| formula | symmetry | case | functional | remark | result | measured |
|---|---|---|---|---|---|---|
| V3Mo2Pd | P4/mmm | - | PET-MAD-S 1.6 (machine-learned potential) | - | B0 182 GPa | - |
| LaPtNiSn | R3m | - | vdW-DF-cx | - | E_form -0.7 eV/atom | - |
| KInCl2 | R-3m | - | LDA | doubtful: it relaxed to a cell whose proportions differ from the given one's by over 8% | atomic volume 33 Å^3/atom | - |
| HfMnGa | I4mm | - | PBEsol | - | elastic stiffness coefficient c44 79.72 GPa; ν (Hill average) 0.308; polycrystalline longitudinal elastic wave velocity vl 4.785 km/s; polycrystalline shear wave velocity 2.520 km/s; elastic Debye temperature θD 339.8 K | - |
| rock-salt quicklime | Fm-3m | - | PBEsol | - | calculated band gap Eg 3.5 eV | band gap = 7.09 eV (rock-salt) |
| RhCuAg4 | Pmmm | - | PBEsol | - | electronic DOS in a window of about ±0.2 eV centered on the Fermi energy 0.600 states/eV per atom; near-EF spin polarization -24.19 %; G_Hill 41.67 GPa; Hill-averaged Young's modulus 114.1 GPa; largest atomic spin magnetic moment 0.411 μB; ν (Hill average) 0.369 | - |
| CaCoOS | Cmc21 | - | r²SCAN | - | unit-cell edge length a 3.739 angstrom; cell parameter along the b axis 6.493 angstrom; unit-cell parameter c 10.96 angstrom; density ρ 3.673 g cm⁻³; mean nearest-neighbour distance 2.072 angstrom; shortest Ca–neighbor distance in the first coordination shell 2.273 angstrom | - |
| La2C | P-3m1 | on the lattice of Y2C | PBEsol | - | electronic DOS in a window of about ±0.2 eV centered on the Fermi energy 0.611 states/eV per atom; ⟨vF⟩ 3.207 10⁵ m/s; orientationally averaged unscreened plasma frequency 2.946 eV; ωp (basal plane) 2.818 eV; ħω_p,c 3.185 eV; orientationally averaged ρλ figure of merit 22.32 10⁻¹⁶ Ω m² | - |
| Ba2Ga2TaNbO10 | P-1 | +2.4% biaxial strain in the (001) plane, other dimensions held | r²SCAN | - | total (electronic + ionic) dielectric constant 36 | - |
| PdCuAl2 | Fm-3m | - | AM05 | - | electronic DOS in a window of about ±0.2 eV centered on the Fermi energy 0.204 states/eV per atom; ⟨vF⟩ 11.98 10⁵ m/s | - |
| CdZn4Te5 | P3m1 | +2% biaxial strain in the (0001) plane | AM05 | - | calculated band gap Eg 0.8 eV | - |
| ordered HfZn0.5Cd0.5 | P4/mmm | on the lattice of Hf2ZnIn | r²SCAN | - | (ρλ)_ab 7.698 10⁻¹⁶ Ω m² | - |
| CaZn4SeTe4 | Imm2 | - | r2SCAN+D3(BJ) | - | lowest zone-centre optic mode frequency (negative when imaginary) 15.73 1/cm; mean electronic dielectric constant ε∞ 6.767; polarization-averaged long-wavelength refractive index 2.601 | - |
| wurtzite-derived Mg2SbN3 | - | - | r²SCAN | - | unit-cell edge length a 10.25 angstrom; cell parameter along the b axis 5.894 angstrom; unit-cell parameter c 5.357 angstrom; density ρ 4.357 g cm⁻³; mean nearest-neighbour distance 2.008 angstrom | - |
| BaSrIn | F-43m | - | HISS | - | elastic stiffness coefficient c44 4.78 GPa; ν (Hill average) 0.333; polycrystalline longitudinal elastic wave velocity vl 2.614 km/s; polycrystalline shear wave velocity 1.308 km/s; elastic Debye temperature θD 119.9 K | - |
| IrAl3 | Cmcm | - | PBEsol | - | electronic DOS in a window of about ±0.2 eV centered on the Fermi energy 0.221 states/eV per atom | - |